Calculated properties

r²SCAN+rVV10 predicts that HCHO adsorbed on the hydrogen-terminated Si0.5Ge0.5(100) surface with a (2×1) dimer reconstruction and a single H on each dimer atom (undissociated, 0.82 molecules/nm²) (remark: one random arrangement of the alloy; at best metastable, as a reacted form is lower in r2SCAN+rVV10) has a min. nonbonded d(O···Ge), O in adsorbate, Ge in surface of 3.26 Å, a largest C-O bond length change upon adsorption of 0.005 Å and a largest C-H bond length change upon adsorption of -0.002 Å.

r²SCAN+rVV10 predicts that iPrOH adsorbed on Ge(100)-(2×1), with one H on each dimer atom (undissociated, 0.78 molecules/nm²) has a min. nonbonded d(O···Ge), O in adsorbate, Ge in surface of 3.34 Å.